Simulation summary

- 4H-CSi, As_Si-Cl_C, on the hexagonal site of Si and the quasi-cubic site of C, net spin 1 μB at charge +3 and 0 μB at charge +2: HSE06 (remark: the pair isn't bound at some charges; such energies were too low in their lab check) Eem for electron capture at q = +3 (vertical, if radiative) 1.77 eV, vertical defect-to-conduction-band transition energy, initial charge +2 2.81 eV, Eem^vert (h⁺ capture, initial q = +2) 0.33 eV, vertical optical ionization energy, hole to the valence band, initial charge state +3 1.37 eV
- hydroxylated β-Ga2O3(010), with 5.8 terminal OH and 5.8 bridging OH per nm², F atom (in C2F3O2; bonded to C; one of 3 alike) of the adsorbed product of the step OH* + CF3COOH → O2CCF3* + H2O, coverage 0.73 per nm²: PBEsol ΔSCF on r2SCAN+rVV10 geometries (remark: not checked against measurements; the product may have lower forms) F 1s binding energy shift relative to F bonded to C in gas-phase CF₃COOH -1.27 eV
- solid Ti(C16H29Si)(C7H7) (C16H29Si has SMILES Cc1c(C(C)C)c(C(C)C)c(C)[c-]1[Si](C)(C)C, C7H7 has SMILES C1=CC=C[CH-]C=C1), molecular crystal, space group Cmce, 4 formula units per primitive cell, hypothetical packing copied from the Zr analogue: r2SCAN+rVV10//rev-vdW-DF2 (remark: the same calculation in rev-vdW-DF2 missed its lab check on differences between like compounds) magnitude of the static lattice energy (vibrations neglected) 138.8 kJ mol⁻¹, ΔH_sub(298 K) estimated as ΔE_static − 2RT 133.9 kJ mol⁻¹
- gaseous VCl3(SH), name: trichloro(sulfanyl)vanadium: binary-encounter-Bethe (BEB) theory on G0W0 levels//ωB97X-D3(BJ) (remark: not checked against measurements) total electron ionization (EI) cross-section maximum 17.5 Å², electron energy at the ionization cross section maximum 70 eV
- zinc-blende BN, C_N-V_N, charge +1, Cs symmetry, local vibrational mode: the only one, mainly a stretch of B-C: r²SCAN (remark: may lie within the host's longitudinal optical band) harmonic isotope shift ν(¹³C) − ν(¹²C) for substitution of the defect C atom -20.6 cm⁻¹, harmonic isotope shift for ¹¹B → ¹⁰B at a B atom 1.49 Å from the defect's C 26.5 cm⁻¹
- H at the Σ3 (112)[1-10] symmetric tilt grain boundary in fcc Al, 1.28 solute atoms per nm²: r²SCAN (remark: this method missed its lab check) lowest segregation energy E_seg,min with respect to the most stable solute site in bulk Al (negative if bound) -0.34 eV
- anatase (O₂Ti), Mg_Ti center, net spin 2 μB at charge +2 and 1 μB at charge +1: r²SCAN (remark: the same atoms are lower as another defect; one charge would lose its carrier to a band; the host also self-traps holes; from an extrapolated curve; such barriers missed their lab check, and real ones can be far lower) classical activation energy for hole capture at charge +1, from the CC diagram 0.24 eV, Marcus activation energy for hole capture by the defect in charge state +1 0.26 eV
- interstitially incorporated In in amorphous Ru₅₀Zr₅₀, relaxed from the largest voids, mean over sites: r²SCAN (remark: a learned potential made the glass) net Bader charge on In in the relaxed resting position -0.38 e, V_Bader(In) at the energy minimum 21.8 Å3, magnetic moment of In at rest (not at a saddle point) 0 μB, equilibrium distance between In and the closest atom 2.77 Å
- the aqueous cleavage of the Si-Cl bond of Si(SiH3)3-Cl (a cluster model of silicon after a halogen's etch) by water, 2 further explicit waters, in pure water, associative path: r2SCAN-D4/SMD//B3LYP-D4 (remark: this method missed its lab check) ΔG(separated reactants → reactant complex) at 25 °C 25.1 kJ mol⁻¹, G(adduct intermediate) − G(separated reactants) at 25 °C 19.2 kJ mol⁻¹, ΔG(separated reactants → TS2) for Si–Cl bond cleavage with transfer of hydrogen at 25 °C 27.2 kJ mol⁻¹, G(product complex) − G(separated reactants) at 25 °C 10.1 kJ mol⁻¹
- adsorbate-free Ti (0001) facet, N atom (in H3N2; bonded to 2 H and N, and to Ti of the surface) of the adsorbed product of the step N2H4 → NHNH2* + H* (N2H4 dissociates at a bond to H), coverage 0.84 per nm²: r2SCAN on r2SCAN+rVV10 geometries (remark: the product may have lower forms) atoms-in-molecules (AIM) charge on N in the ground state -0.92 e, final-state partial charge on N from Bader analysis, including the charge of the core hole -1.09 e, ΔN_Bader of the adsorbate (core-hole state minus ground state, overestimates charge transfer) 0.64
- solid Al(C5H15N2Si)3 (C5H15N2Si has SMILES CN(C)[N-][Si](C)(C)C), molecular crystal, space group P-1, 4 formula units per primitive cell, hypothetical packing copied from the In analogue: r2SCAN+rVV10//rev-vdW-DF2 (remark: the same calculation in rev-vdW-DF2 missed its lab check on differences between like compounds) magnitude of the static lattice energy (vibrations neglected) 132.8 kJ mol⁻¹, ΔH_sub(298 K) estimated as ΔE_static − 2RT 127.8 kJ mol⁻¹
- O vacancy with added 2 H near the interface of SiO2 on the polar faces of 4H-SiC (model 3), 0.8 Å into the amorphous SiO2 from interface 1, the Si face, (0001), of 4H-SiC against SiO2: r²SCAN (remark: one site in one model; the same calculation in HSE06 missed its lab check) E(+2/0) − EV in terms of the 4H-SiC valence band edge 0.42 eV
- gas-phase dissociation CrCp(NH2)⁻ → CrCp⁻ + NH2: ωB97M-V//ωB97X-D3(BJ) (remark: not checked against measurements) energy of dissociation at 0 K 3.15 eV
- m-HfO₂, Sc_Hf-V_O, charge +2, spin 1/2, on the O site with 3 Hf at a mean 2.08 Å, about C1 symmetry: r2SCAN on HSE06 geometries total net spin on hafnium atoms -0.03 electrons, total net spin on oxygen atoms 1.04 electrons, total net spin on scandium atoms -0.01 electrons
- ligand-exchange reaction TaI₅ + Al(N(CH₃)₂)3 → Ta(N(CH₃)₂)I4 + Al(N(CH₃)₂)2I in the gas phase: ωB97X-D3(BJ) length of the reacting Ta–I bond in the first reactant 2.61 Å, first-reactant Mayer bond order for the Ta–I bond that undergoes reaction 1.26, net charge on the Ta atom in reactant 1 by Hirshfeld partitioning 0.34 e, length of the reacting Al–N bond in the second reactant 1.78 Å, MBO(Al–N) for the reacting bond in the second reactant 1.11, aluminum partial charge in reactant 2 (Hirshfeld scheme) 0.58 e
- NiSi in Pnma, orthorhombic, freestanding 3 nm (010) film, 18 atomic layers, with 3.5 H atoms/nm² adsorbed in an ordered layer on the top face, 300 K, current along [100], by projection on atomic spheres: r²SCAN fraction of the ballistic conductance carried by surface states (more than 75% of their weight within 5 Å of the surface) 0.0 %
- bixbyite In₂O₃ in Ia3̄, cubic, Mg_In-N_O, in its lowest form at each charge: HSE06 (remark: the pair may not be bound; its two charges lie on unlike sites or axes; not checked against measurements) (-1/+1) defect level above the top of the valence band 2.35 eV, shift per unit pressure of the (+1/-1) defect level measured from the valence band edge, ET − EV -1 meV/GPa, pressure dependence of the (+1/-1) level depth below EC, d(EC − ET)/dP 39 meV/GPa
- Zr solute at the hcp Ru Σ7 (0001) twist grain boundary, one solute atom per 1.33 nm²: RPBE (remark: only its sign in r2SCAN was checked against measurements) Rice-Wang change in work of separation per solute atom, solute at its most stable site on either fracture surface (negative if embrittling) -0.69 eV
- gaseous PtBr4, name: platinum tetrabromide: binary-encounter-Bethe (BEB) theory on Hartree-Fock orbitals with an ωB97M-V threshold (remark: not checked against measurements; a ground state's spin is unsure) total electron-impact ionization cross section at 10 eV 0.0338 Å², total electron-impact ionization cross section at 12 eV 0.566 Å², total electron-impact ionization cross section at 15 eV 3.33 Å²
- 12.5 O per nm² adsorbed on Ge(100)-(2×1) with both atoms of every dimer singly capped by H, 1.28 nm² cell: r2SCAN+rVV10 (remark: a rebuilt layer, which a real surface needn't reach) back bonds broken per computational cell 12
- sphalerite SeZn, V_Se-V_Zn, charge 0, atom: Zn with 4 Se at 2.40 to 2.49 Å, 3.9 Å from the defect: r2SCAN ΔSCF (remark: such values missed their lab check, which had only other elements) Zn 2p core-level shift relative to the perfect crystal -0.33 eV, initial-state component of the zinc 2p XPS chemical shift, referenced to the defect-free host -0.34 eV, final-state contribution to the Zn 2p core-level shift relative to the perfect crystal 0.01 eV
- the aqueous cleavage of the Si-N bond of Si(NH2)2(OH)-N(SiH3)2 (a cluster model of silicon nitride) by H2PO4⁻, 3 further explicit waters, etchant at 1 mol/L, associative path: r2SCAN-D4/SMD//B3LYP-D4 (remark: this method missed its lab check) ΔG(INT3, adduct) vs. separated reactants at 25 °C 3.8 kJ mol⁻¹, TS4 Gibbs energy ΔG referenced to the separate reactants at 25 °C (Si–N bond rupture) 6.4 kJ mol⁻¹, G(product complex) − G(separated reactants) at 25 °C -25.4 kJ mol⁻¹
- interstitially incorporated Ir in amorphous La₂O₃, charge +3, Fermi level at mid-gap, mean over cells' lowest sites: DD-PBE0 on r2SCAN geometries (remark: not checked against measurements; a learned potential made the glass; the glass settled further in some cells) solution energy referenced to the isolated Ir atom -4.94 eV
- Cu₃Pt in Pm3̄m, cubic, cleavage fracture on (111) planes, L12 structure, cut between atomic planes 2.13 Å apart, with Cu and Pt outermost on both sides: r²SCAN traction at a rigid opening displacement of 1.4 Å 10.7 GPa, traction at a rigid opening displacement of 1.9 Å 5.60 GPa, traction at a rigid opening displacement of 2.6 Å 2.12 GPa, traction at a rigid opening displacement of 3.6 Å 0.51 GPa